| compound | space group | functional | result |
|---|---|---|---|
| InBi | No. 129 | r²SCAN+rVV10 | mean Bader basin volume (In) 26.1 Å³; mean Bader basin volume (Bi) 34.9 Å³ |
| Y₄BiP₂ | No. 63 | r²SCAN+rVV10 | mean Bader basin volume (Y) 18.5 Å³; mean Bader basin volume (Bi) 45.5 Å³; mean Bader basin volume (P) 32.1 Å³ |
| TlMnPaSe4 | P21/m | r²SCAN+rVV10 | mean Bader basin volume (Tl) 31.1 Å³; mean Bader basin volume (Mn) 13.2 Å³; mean Bader basin volume (Pa) 20.4 Å³; mean Bader basin volume (Se) 31.1 Å³ |
| WMn2B | Cmcm | DFT-r2SCAN | mean Bader basin volume (W) 14.5 Å³; mean Bader basin volume (Mn) 10.0 Å³; mean Bader basin volume (B) 8.9 Å³ |